{"formula": "InAlP2", "sg": "P-4m2", "case": "sulfur replacing phosphorus", "xc": "r2SCAN with HSE06 band edges", "remark": "a charge may not be stable; a further charge may be stable; this method missed its lab check", "most positive stable charge state [e]": 1, "lowest charge state that is stable [e]": -1}